DFT results

D022-Ga3Ti by RPBE (remark: not checked against measurements) → electron-phonon coupling parameter 0.231, transport e-ph coupling strength in the a direction, λtr,a 0.257, transport EPC constant λtr (c axis) 0.228, logarithmically averaged phonon energy ħω_log 17.4 meV
SiH2_ads → SiH_ads + H_ads on silicon-terminated NiSi2(111) by r²SCAN+rVV10//rev-vdW-DF2 (remark: the same calculation in rev-vdW-DF2 missed its lab check) → ETS − EIS, with the adsorbed reactant as initial state 0.42 eV
Al0.25Ga0.75N(0001) with H background coverage around the reaction site, reaction NH3(g) + CH3* → NH2* + CH4(g) (exchange with a surface group; the molecule's H atom bonds to the surface group's C atom, and the rest of the molecule stays on the surface) at a surface Ga atom, H coverage of 3/4 monolayer, adjacent Ga-H group, surface supercell of 1.04 nm² by HSE06-D3(BJ)//r²SCAN+rVV10 (remark: not checked against measurements; one random arrangement of the alloy) → Ea from the adsorbed state 1.63 eV, relative energy of the transition state (zero = separated reactants) -0.44 eV, ΔE‡_rev (adsorbed products) 0.21 eV
gaseous SeO2(OH)⁻, singlet, anion of: hydroxodioxoselenium by ωB97X-D3(BJ) → Hirshfeld charge of the selenium atom 0.32 e, lowest Hirshfeld charge on a terminal O atom bonded to the central Se -0.54 e, highest Hirshfeld charge on a terminal O atom bonded to the central Se -0.53 e, Hirshfeld partial charge of the OH fragment -0.26 e
gaseous Ag(Me-amd)⁺, doublet, cation of: (N,N'-dimethylacetamidinato)silver by ωB97X-D3(BJ) → zero-point energy 3.528 eV
monoclinic ZrO2, H-N pair (H_i–N_O), charge +2, at a 3-fold site of O, C1 symmetry, local vibrational mode: the highest of 3, mainly a stretch of N-H by r²SCAN → H→D isotope shift of the defect's harmonic vibrational frequency -913.4 1/cm, harmonic H/D frequency ratio with the defect's H replaced by D 1.369, harmonic wavenumber shift Δν for ¹⁵N-for-¹⁴N substitution at the defect's nitrogen atom -7.4 1/cm
orthorhombic Pd5Ba2Ge4 (Cmce), r²SCAN geometry, c < a < b setting by r²SCAN+SOC + Boltzmann transport with a constant relaxation time (remark: the same calculation in r2SCAN missed its lab check on Hall coefficients for a constant mean free path; so anisotropic that a polycrystal's value can lie far from the mean) → normal Hall coefficient at 295 K (low field along a, negative for n-type conduction) -3.48 ×10⁻¹⁰ m³/C, ordinary low-field Hall coefficient RH for B ∥ b at 295 K (negative for electrons) 8.77 ×10⁻¹⁰ m³/C, ordinary weak-field Hall coefficient at 295 K with the field along the c axis (negative for electron-like carriers) 10.6 ×10⁻¹⁰ m³/C, ordinary ⟨RH⟩ (295 K, B → 0, orientation average) 5.31 ×10⁻¹⁰ m³/C
gaseous CF2BrI⁻, doublet, anion of: bromodifluoroiodomethane by ωB97X-D3(BJ) → zero-point energy 0.255 eV, harmonic frequency of the softest vibrational mode 52 1/cm, max. harmonic vib. freq. 1083 1/cm